Calculated properties

With r²SCAN+rVV10, we obtain for a free-standing rutile (P42/mnm) TiO2(110) slab with 6 cation layers (dopants in the second cation layer: 1 Zr for Ti in a bare 2×1 cell of 38 Å²) (remark: not checked against measurements) an avg. effective CN of Zr of 5.8, an average nearest-neighbor bond length of Zr of 2.059 Å, a mean QTAIM charge of Zr of 2.66 e and an average bond vector change in regions remote from the dopants of 0.01 Å.